Computed values

Compound, Symmetry, System, Method, Remark, Result
RhSi, P213, "suspended 0.44 nm diameter [110]-oriented nanowire, 8 atoms per unit cell, composition Rh4Si4, T = 300 K, transport along the wire axis", RPBE on rescaled r2SCAN geometries, "not checked against measurements; partly reconstructed from the ideal cut; run without spin, though it may be magnetic", ballistic conductance (Fermi level shifted by -0.1 eV) 1.58 G₀
Mo3Al, Pm-3n, "suspended 0.56 nm diameter [100]-oriented nanowire, 8 atoms per unit cell, composition Al2Mo6, T = 300 K, transport along the wire axis", PBEsol + non-self-consistent spin-orbit coupling on rescaled r2SCAN geometries, not checked against measurements, ballistic conductance 3.79 G₀; ballistic conductance per cross-sectional area 1.21 ×10¹⁵ S/m²; ratio to the bulk's ballistic conductance per area 2.19; ratio to the bulk's conductivity (at the same constant relaxation time) 2.82
TiAl, P4/mmm, "free-standing 1.01 nm diameter [100] nanowire, indices of the four-atom cell, 20 atoms per repeat, as Al10Ti10, 300 K, current along the wire", r2SCAN, "not checked against measurements; magnetic here, unlike the bulk, perhaps spuriously", ballistic conductance (Fermi level shifted by -0.2 eV) 3.26 G₀; ballistic conductance (Fermi level shifted by -0.1 eV) 2.68 G₀; ballistic conductance (Fermi level shifted by +0.1 eV) 2.75 G₀; ballistic conductance (Fermi level shifted by +0.2 eV) 3.47 G₀
Pt2Si, I4/mmm, "suspended 0.63 nm diameter [100]-oriented nanowire, 8 atoms per unit cell, composition Pt5Si3, T = 300 K, transport along the wire axis", RPBE on rescaled r2SCAN geometries, not checked against measurements; partly reconstructed from the ideal cut, ballistic conductance (Fermi level shifted by -0.2 eV) 3.27 G₀; ballistic conductance (Fermi level shifted by -0.1 eV) 3.44 G₀; ballistic conductance (Fermi level shifted by +0.1 eV) 1.94 G₀; ballistic conductance (Fermi level shifted by +0.2 eV) 2.00 G₀
Pd2Si, P-62m, "suspended 0.87 nm diameter [2-1-10]-oriented nanowire, 27 atoms per unit cell, composition Pd18Si9, T = 300 K, transport along the wire axis", RPBE on rescaled r2SCAN geometries, not checked against measurements; partly reconstructed from the ideal cut; very sensitive to the Fermi level, ballistic conductance (Fermi level shifted by -0.2 eV) 2.62 G₀; ballistic conductance (Fermi level shifted by -0.1 eV) 1.64 G₀; ballistic conductance (Fermi level shifted by +0.1 eV) 5.10 G₀; ballistic conductance (Fermi level shifted by +0.2 eV) 3.04 G₀
PdSi, Pnma, "suspended 1.36 nm diameter [010]-oriented nanowire, 34 atoms per unit cell, composition Pd17Si17, T = 300 K, transport along the wire axis", r2SCAN, not checked against measurements, ballistic conductance (Fermi level shifted by -0.2 eV) 7.50 G₀; ballistic conductance (Fermi level shifted by -0.1 eV) 7.76 G₀; ballistic conductance (Fermi level shifted by +0.1 eV) 6.79 G₀; ballistic conductance (Fermi level shifted by +0.2 eV) 7.13 G₀
Ti, P63/mmc, "suspended 1.02 nm diameter [10-10]-oriented nanowire, temperature 300 K, axial current flow, 24 atoms in the 1D unit cell", r2SCAN, "not checked against measurements; magnetic here, unlike the bulk, perhaps spuriously; a lower magnetic state may have been missed", ballistic conductance 2.60 G₀; ballistic conductance per cross-sectional area 0.246 ×10¹⁵ S/m²; ratio to the bulk's ballistic conductance per area 0.414; ratio to the bulk's conductivity (at the same constant relaxation time) 0.235; share of the ballistic conductance in the better-conducting spin channel 50 %
TaSi2, P6222, "suspended 1.18 nm diameter [2-1-10]-oriented nanowire, 36 atoms per unit cell, composition Ta12Si24, T = 300 K, transport along the wire axis", RPBE on rescaled r2SCAN geometries, not checked against measurements; partly reconstructed from the ideal cut, ballistic conductance 2.90 G₀; ballistic conductance per cross-sectional area 0.203 ×10¹⁵ S/m²; ratio to the bulk's ballistic conductance per area 0.549; ratio to the bulk's conductivity (at the same constant relaxation time) 0.242; share of the ballistic conductance in the majority spin channel 54 %
Ta2N, P-3m1, "suspended 1.15 nm diameter [2-1-10]-oriented nanowire, 24 atoms per unit cell, composition Ta16N8, T = 300 K, transport along the wire axis", r2SCAN, "not checked against measurements; magnetic here, unlike the bulk, perhaps spuriously", ballistic conductance (Fermi level shifted by -0.2 eV) 5.33 G₀; ballistic conductance (Fermi level shifted by -0.1 eV) 5.25 G₀; ballistic conductance (Fermi level shifted by +0.1 eV) 4.91 G₀; ballistic conductance (Fermi level shifted by +0.2 eV) 6.40 G₀
OsAl, Pm-3m, "suspended 0.59 nm diameter [100]-oriented nanowire, 6 atoms per unit cell, composition Al3Os3, T = 300 K, transport along the wire axis", r2SCAN, "not checked against measurements; magnetic here, unlike the bulk, perhaps spuriously; its moments gain little, and may vanish with more k-points", ballistic conductance (Fermi level shifted by -0.2 eV) 4.77 G₀; ballistic conductance (Fermi level shifted by -0.1 eV) 3.50 G₀; ballistic conductance (Fermi level shifted by +0.1 eV) 3.92 G₀; ballistic conductance (Fermi level shifted by +0.2 eV) 3.54 G₀
HfN, Fm-3m, "free-standing 0.8 nm diameter [110] nanowire, 14 atoms per repeat, as Hf7N7, 300 K, current along the wire", PBEsol on rescaled r2SCAN geometries, not checked against measurements, ballistic conductance (Fermi level shifted by -0.2 eV) 2.17 G₀; ballistic conductance (Fermi level shifted by -0.1 eV) 2.81 G₀; ballistic conductance (Fermi level shifted by +0.1 eV) 4.32 G₀; ballistic conductance (Fermi level shifted by +0.2 eV) 4.58 G₀
Al2Sc, Fd-3m, "suspended 1.19 nm diameter [110]-oriented nanowire, 33 atoms per unit cell, composition Al22Sc11, T = 300 K, transport along the wire axis", r2SCAN, "not checked against measurements; magnetic here, unlike the bulk, perhaps spuriously", ballistic conductance (Fermi level shifted by -0.2 eV) 5.76 G₀; ballistic conductance (Fermi level shifted by -0.1 eV) 4.63 G₀; ballistic conductance (Fermi level shifted by +0.1 eV) 2.39 G₀; ballistic conductance (Fermi level shifted by +0.2 eV) 2.48 G₀
TaN, Fm-3m, "suspended 0.61 nm diameter [100]-oriented nanowire, 12 atoms per unit cell, composition Ta6N6, T = 300 K, transport along the wire axis", r2SCAN, not checked against measurements; partly reconstructed from the ideal cut, ballistic conductance 4.12 G₀; ballistic conductance per cross-sectional area 1.10 ×10¹⁵ S/m²; ratio to the bulk's ballistic conductance per area 0.740; ratio to the bulk's conductivity (at the same constant relaxation time) 0.646
Cu2Al3, P-3m1, "suspended 0.99 nm diameter [10-10]-oriented nanowire, 38 atoms per unit cell, composition Al22Cu16, T = 300 K, transport along the wire axis", r2SCAN, "not checked against measurements; magnetic here, unlike the bulk, perhaps spuriously; another spin state competes", ballistic conductance (Fermi level shifted by -0.2 eV) 3.27 G₀; ballistic conductance (Fermi level shifted by -0.1 eV) 3.69 G₀; ballistic conductance (Fermi level shifted by +0.1 eV) 3.64 G₀; ballistic conductance (Fermi level shifted by +0.2 eV) 3.75 G₀
OsSi, Pm-3m, "suspended 0.48 nm diameter [110]-oriented nanowire, 6 atoms per unit cell, composition Os3Si3, T = 300 K, transport along the wire axis", PBEsol + non-self-consistent spin-orbit coupling on rescaled r2SCAN geometries, not checked against measurements; partly reconstructed from the ideal cut; very sensitive to the Fermi level, ballistic conductance 1.36 G₀; ballistic conductance per cross-sectional area 0.576 ×10¹⁵ S/m²; ratio to the bulk's ballistic conductance per area 1.68; ratio to the bulk's conductivity (at the same constant relaxation time) 0.352
Os2Al3, I4/mmm, "suspended 1.34 nm diameter [100]-oriented nanowire, 32 atoms per unit cell, composition Al19Os13, T = 300 K, transport along the wire axis", RPBE on rescaled r2SCAN geometries, "not checked against measurements; functionals differ widely on its moments; its moments gain little, and may vanish with more k-points", ballistic conductance 11.8 G₀; ballistic conductance per cross-sectional area 0.635 ×10¹⁵ S/m²; ratio to the bulk's ballistic conductance per area 1.18; ratio to the bulk's conductivity (at the same constant relaxation time) 0.859
PtAl2, Fm-3m, "suspended 0.58 nm diameter [100]-oriented nanowire, 9 atoms per unit cell, composition Al6Pt3, T = 300 K, transport along the wire axis", r2SCAN, not checked against measurements, ballistic conductance (Fermi level shifted by -0.2 eV) 0.644 G₀; ballistic conductance (Fermi level shifted by -0.1 eV) 0.0180 G₀; ballistic conductance (Fermi level shifted by +0.1 eV) 0.0316 G₀; ballistic conductance (Fermi level shifted by +0.2 eV) 0.990 G₀
Cu3Al, Pmmn, "suspended 0.77 nm diameter [010]-oriented nanowire, a shorter than b, 20 atoms per repeat, as Al5Cu15, 300 K, current along the wire", PBEsol on rescaled r2SCAN geometries, not checked against measurements, ballistic conductance 5.55 G₀; ballistic conductance per cross-sectional area 0.923 ×10¹⁵ S/m²; ratio to the bulk's ballistic conductance per area 0.961; ratio to the bulk's conductivity (at the same constant relaxation time) 0.684
TaC, Fm-3m, "suspended 0.61 nm diameter [111]-oriented nanowire, 20 atoms per unit cell, composition Ta10C10, T = 300 K, transport along the wire axis", r2SCAN, "not checked against measurements; magnetic here, unlike the bulk, perhaps spuriously", ballistic conductance 0.983 G₀; ballistic conductance per cross-sectional area 0.264 ×10¹⁵ S/m²; ratio to the bulk's ballistic conductance per area 0.233; ratio to the bulk's conductivity (at the same constant relaxation time) 0.0608; share of the ballistic conductance in the majority spin channel 100 %
Mo3Si, Pm-3n, "suspended 0.64 nm diameter [110]-oriented nanowire, 15 atoms per unit cell, composition Mo11Si4, T = 300 K, transport along the wire axis", PBEsol + non-self-consistent spin-orbit coupling on rescaled r2SCAN geometries, "not checked against measurements; functionals differ widely on its moments; its moments gain little, and may vanish with more k-points", ballistic conductance 1.98 G₀; ballistic conductance per cross-sectional area 0.490 ×10¹⁵ S/m²; ratio to the bulk's ballistic conductance per area 0.642; ratio to the bulk's conductivity (at the same constant relaxation time) 0.170
Co, P63/mmc, "suspended 1.34 nm diameter [0001]-oriented nanowire, temperature 300 K, axial current flow, 54 atoms in the 1D unit cell", RPBE on rescaled PBEsol geometries, not checked against measurements; a lower magnetic state may have been missed; the k-mesh may miscount a channel, ballistic conductance 16.8 G₀; ballistic conductance per cross-sectional area 0.883 ×10¹⁵ S/m²; ratio to the bulk's ballistic conductance per area 0.661; ratio to the bulk's conductivity (at the same constant relaxation time) 0.617; share of the ballistic conductance in the majority spin channel 36 %
Al3Hf, I4/mmm, "suspended 0.48 nm diameter [110]-oriented nanowire, D0₂₂ structure, 6 atoms per repeat, Al4Hf2, 300 K, current along the wire axis", RPBE on rescaled r2SCAN geometries, not checked against measurements; partly reconstructed from the ideal cut, ballistic conductance (Fermi level shifted by -0.2 eV) 2.36 G₀; ballistic conductance (Fermi level shifted by -0.1 eV) 1.65 G₀; ballistic conductance (Fermi level shifted by +0.1 eV) 1.66 G₀; ballistic conductance (Fermi level shifted by +0.2 eV) 1.54 G₀
Ru2Al3, I4/mmm, "suspended 0.92 nm diameter [100]-oriented nanowire, 15 atoms per unit cell, composition Al9Ru6, T = 300 K, transport along the wire axis", PBEsol + non-self-consistent spin-orbit coupling on rescaled r2SCAN geometries, not checked against measurements, ballistic conductance (Fermi level shifted by -0.2 eV) 7.65 G₀; ballistic conductance (Fermi level shifted by -0.1 eV) 6.45 G₀; ballistic conductance (Fermi level shifted by +0.1 eV) 6.82 G₀; ballistic conductance (Fermi level shifted by +0.2 eV) 6.14 G₀
Ni, Fm-3m, "free-standing 0.59 nm diameter [100] nanowire, 9 atoms per repeat, 300 K, current along the wire", PBEsol, not checked against measurements; very sensitive to the Fermi level, ballistic conductance 4.24 G₀; ballistic conductance per cross-sectional area 1.22 ×10¹⁵ S/m²; ratio to the bulk's ballistic conductance per area 0.628; ratio to the bulk's conductivity (at the same constant relaxation time) 0.676; share of the ballistic conductance in the majority spin channel 47 %
Re, P63/mmc, "free-standing 1.25 nm diameter [2-1-10] nanowire, 23 atoms per repeat, 300 K, current along the wire", PBEsol on rescaled r2SCAN geometries, not checked against measurements, ballistic conductance 18.9 G₀; ballistic conductance per cross-sectional area 1.20 ×10¹⁵ S/m²; ratio to the bulk's ballistic conductance per area 1.04; ratio to the bulk's conductivity (at the same constant relaxation time) 0.827
Al3Zr, I4/mmm, "suspended 0.81 nm diameter [100]-oriented nanowire, D0₂₃ structure, 12 atoms per repeat unit, composition Al9Zr3, 300 K, current along the wire axis", PBEsol on rescaled r2SCAN geometries, "not checked against measurements; functionals differ widely on its moments; its moments gain little, and may vanish with more k-points", ballistic conductance 4.77 G₀; ballistic conductance per cross-sectional area 0.720 ×10¹⁵ S/m²; ratio to the bulk's ballistic conductance per area 1.63; ratio to the bulk's conductivity (at the same constant relaxation time) 0.764
IrSi, Pnma, "suspended 0.81 nm diameter [100]-oriented nanowire, 20 atoms per unit cell, composition Ir10Si10, T = 300 K, transport along the wire axis", RPBE on rescaled r2SCAN geometries, not checked against measurements; partly reconstructed from the ideal cut, ballistic conductance (Fermi level shifted by -0.2 eV) 1.53 G₀; ballistic conductance (Fermi level shifted by -0.1 eV) 1.42 G₀; ballistic conductance (Fermi level shifted by +0.1 eV) 1.18 G₀; ballistic conductance (Fermi level shifted by +0.2 eV) 1.07 G₀